Calculated properties

At the PBEsol+DMFT level, cobalt metastannate (CoSnO$_{3}$) (#148) (-1% uniaxial strain parallel to [0001]) shows a theoretical band gap of 2.17 eV. At the rMGGAC level, Fe$_{6}$AlGe$_{2}$ (#189) shows a magnetic moment of 1.62 μB per atom. At the HSE06 level, Ba$_{2}$TiSnO$_{6}$ (#123) shows a theoretical smallest direct gap of 3.480 eV. According to r2SCAN+D3(BJ), C4H12Br6O4Ta2 (P-1) (remark: without LO-TO splitting) has a highest zone-center phonon of 3169 cm⁻¹.